Calculated properties

compound, symmetry, method, result
NaLuS2, R-3m, r²SCAN, mean phonon frequency (Na) 157 cm-1; mean phonon frequency (Lu) 105 cm-1; mean phonon frequency (S) 235 cm-1
Ag6RuF12, "R-3, no. 148", r²SCAN, mean phonon frequency (Ag) 97 cm-1; mean phonon frequency (Ru) 271 cm-1; mean phonon frequency (F) 243 cm-1
Ti3TaC4, Cmmm, r²SCAN, mean phonon frequency (Ti) 292 cm-1; mean phonon frequency (Ta) 162 cm-1; mean phonon frequency (C) 598 cm-1
Bi2Se3, "P-3m1, no. 164", r2SCAN+rVV10, mean phonon frequency (Bi) 75 cm-1; mean phonon frequency (Se) 122 cm-1